First-principles data

clean amorphous InGaZnO4 surface, O atom (in C2H3O2; bonded to C, and to In of the surface) of reacted acetic acid (split into C2H3O2 (on In and Zn) and H (on O)), adsorbed at an areal density of 0.86/nm² by PBEsol ΔSCF on r2SCAN+rVV10 geometries (remark: not checked against measurements; one small patch, and a learned potential made the glass; other products may be lower) => EB(O 1s) − EB(O 1s, O bonded to C in AcOH gas) -0.35 eV